Calculated properties

| Crystal | Space group | System | experimental value | Method | Remark | Electron affinity (EA) [eV] |
|---|---|---|---|---|---|---|
| vacancy-ordered double perovskite Cs2SnBr6 | Fm-3m | (111) surface, 18.7 Å film | - | DFT (PBEsol) | - | 4.81 |
| α-quartz SiO₂(0001) surface | No. 154 | 5.5 Å film | SiO2 (amorphous): electron affinity 0.9 eV (298 K) | WC | - | 4.78 |
| monoclinic SnPtS₂Se₂ | No. 10 | 2D sheet, 2 layers | - | DFT-LDA | - | 4.98 |
| orthorhombic Ti₂N₂ClBr | No. 25 | 2D sheet, 2 layers | - | PBE+D3(BJ) | doubtful | 5.54 |
| trigonal MgCdZnO₃(112̄0) surface | No. 156 | 8.3 Å film | - | DFT (PBEsol) | - | 4.42 |
| thortveitite-type Mg₂As₂O₇(110) surface | No. 12 | 10.2 Å film | - | DFT (PBEsol) | - | 4.38 |
| Hf₄S₄TeSe₃ | - | 2D sheet | - | HSE06 hybrid DFT | - | 4.89 |
| InAlSeTe | - | 2D sheet | - | DFT (PBEsol) | doubtful | 4.28 |
| hexagonal NaAuTe(112̄0) surface | No. 194 | 4.7 Å film | - | PBE+D4 | - | 3.00 |
| monoclinic YBi₂SbS₆ | No. 8 | 2D sheet, 1 layer | - | HSE06@PBE | doubtful | 4.59 |
| orthorhombic SrSnS₃(010) surface | No. 62 | 5.8 Å film | - | HSE06@PBE | - | 4.24 |
| orthorhombic HfO₂(001) surface | No. 61 | 15.3 Å film | HfO2 (phase not stated): electron affinity 2.7 eV | DFT (PBE) | - | 3.54 |
| monoclinic Sb₄S₃Te₃ | No. 8 | 2D sheet, 1 layer | - | HSE06@PBE | doubtful | 4.68 |
| rhombohedral Ga₂Al₂C₃(112̄0) surface | No. 166 | 5.0 Å film | - | DFT (PBE) | - | 4.42 |
| alpha-cristobalite-like CO2 | P41212 | (100) surface, 9.9 Å film | - | r2SCAN meta-GGA | - | 3.19 |
| Hg2SSe | P3m1 | (11-20) surface, 8.5 Å film | - | HSE06 hybrid DFT | - | 4.47 |
| zinc blende AlP(110) surface | No. 216 | 11.6 Å film | - | DFT (PBE) | - | 4.51 |
| LiNbO3-type LiTaO₃(112̄0) surface | - | 10.3 Å film | - | DFT-LDA | - | 3.64 |
| Sn₂ZrPtS₈ | - | 2D sheet | - | DFT (PBE) | - | 5.34 |
| In2Ga3P5 | Cm | (010) surface, 8.0 Å film | - | DFT (PBE) | - | 3.96 |
| HfTiO4 | I-4m2 | (100) surface, 3.9 Å film | - | DFT (PBE) | - | 3.37 |
| Si₃N₄ | - | film with its surfaces parallel to the (0001) planes, about 7 Å thick, with Sb for the outermost N | - | r2SCAN meta-GGA | - | 3.66 |
| trigonal SnSi₂CGe₂(112̄0) surface | No. 156 | 3.8 Å film | - | DFT (PBEsol) | - | 4.34 |
| rhombohedral Ga₂TeSe | No. 160 | 2D sheet, 2 layers | - | DFT-LDA | doubtful | 4.08 |
| rhombohedral Al₃BAs₄(112̄0) surface | No. 160 | 3.8 Å film | - | DFT-LDA | - | 4.12 |
| rock salt BaTe(110) surface | - | 19.7 Å film | BaTe (cubic, Fm-3m): electron affinity 1.43 eV (298 K) | HSEsol | - | 2.62 |
| trigonal HgZnS₂(112̄0) surface | No. 156 | 5.9 Å film | - | DFT (PBE) | - | 4.11 |
| GaAs | - | film with its surfaces parallel to the (110) planes, about 8 Å thick | - | revPBE | - | 3.59 |
| orthorhombic SrCuO₂(001) surface | - | 4.0 Å film | - | DFT (PBE) | - | 3.83 |
| trigonal CaGaGeH(112̄0) surface | No. 156 | 8.3 Å film | - | DFT-LDA | - | 3.63 |
| orthorhombic In₂TeS(110) surface | No. 31 | 7.8 Å film | - | revTPSS | - | 4.58 |
| HfSiC2 | P3m1 | (11-20) surface, 5.0 Å film | - | DFT-LDA | - | 3.50 |